DFT results

crystal & case & method & remark & thermochemical threshold energy at 0 K [eV] \\
\hline
the gas-phase dissociative electron attachment e⁻ + CHFCl2 → CFCl2⁻ + H & - & PBE0-D3(BJ)//ωB97X-D3(BJ) & not checked against measurements & 2.09 \\
gas-phase ion-pair formation e⁻ + Si(GeH3)(OMe)3 → Si(OMe)3⁺ + GeH3⁻ + e⁻ & - & r²SCAN-D4//ωB97X-D3(BJ) & not checked against measurements & 7.72 \\
the gas-phase dissociative electron attachment e⁻ + InCl2(dmae) → InCl(dmae)⁻ + Cl & dmae: 2-dimethylaminoethoxo & PBE0-D3(BJ)//ωB97X-D3(BJ) & not checked against measurements & 1.67 \\
gas-phase ion-pair formation e⁻ + PtHMe3 → PtMe3⁺ + H⁻ + e⁻ & - & B2GP-PLYP-D3(BJ)//ωB97X-D3(BJ) & not checked against measurements & 8.21 \\
gas-phase dissociative electron attachment e⁻ + Ta(NtBu)Br2 → Ta(NtBu)Br + Br⁻ & - & r²SCAN-D4//ωB97X-D3(BJ) & not checked against measurements; a ground state's spin is unsure & 1.46 \\
PH(SH)⁺ + H + 2e⁻ channel in electron ionization of gaseous PH$_2$(SH) & - & B2GP-PLYP-D3(BJ)//ωB97X-D3(BJ) & not checked against measurements & 11.20 \\
dissociative electron capture by SnH$_3$(NCO) in the gas phase giving SnH$_3$ + NCO⁻ & - & CCSD(T)//ωB97X-D3(BJ) & not checked against measurements & 0.36 \\
gas-phase dissociative ionization e⁻ + SeHMe → SeH⁺ + CH3 + 2 e⁻ & - & PBE0-D3(BJ)//ωB97X-D3(BJ) & not checked against measurements & 12.42 \\
the gas-phase ion-pair formation e⁻ + SnCl2(NHMe2) → SnCl2⁻ + HNMe2⁺ + e⁻ & - & PBE0-D3(BJ)//ωB97X-D3(BJ) & not checked against measurements & 7.59 \\
HfFCl⁻ + F dissociation channel of electron attachment to an isolated HfF$_2$Cl molecule & - & CCSD(T)//ωB97X-D3(BJ) & not checked against measurements & 5.57 \\
gas-phase dissociative ionization e⁻ + NEt2 → CH3CHNCH2CH3⁺ + H + 2 e⁻ & parent molecule: diethylaminyl radical & CCSD(T)//ωB97X-D3(BJ) & not checked against measurements & 9.88 \\
gas-phase electron-impact dissociative ionization Ru(CO)(PH$_3$) + e⁻ → CO⁺ + Ru(PH$_3$) + 2e⁻ & - & ωB97M-V//ωB97X-D3(BJ) & not checked against measurements; a ground state's spin is unsure; a species has a lower, rearranged form & 16.08 \\